When a Li_Mg center in Mg3CdTe4 [No. 215] (ordered phase of the alloy) is calculated with HSE06 hybrid DFT, the shortest Li–Te separation, defect charge +1 is 2.60 Å and the lithium displacement from the lattice site in the +1 charge state is 0.55 Å.